monoclinic indium tantalate / LDA (remark: doubtful: it includes the strain energy of another functional's geometry) / formation energy -2.70 eV per atom
Y2CrMoCSi2 (Cm) / r2SCAN / formation energy -0.63 eV per atom
Hf3Zr3FeSn2 (P-62m) / LDA (remark: doubtful: it includes the strain energy of another functional's geometry) / formation energy -0.39 eV per atom
Ru3Sc3BP2 (P-62m) / r2SCAN+SOC (remark: doubtful: it includes the strain energy of another functional's geometry) / formation energy -1.16 eV per atom
NbW4Mo (Cmm2) / HSE06 (remark: doubtful: it includes the strain energy of another functional's geometry) / formation energy -0.04 eV per atom
InRuZr (Cmcm) / WC (remark: doubtful: it includes the strain energy of another functional's geometry) / formation energy -0.37 eV per atom
HfScN2 (P4/mmm) / PBEsol / formation energy -2.06 eV per atom
SnAl5Ca2Sr3 (P-6m2) / AM05 (remark: doubtful: it includes the strain energy of another functional's geometry) / formation energy -0.36 eV per atom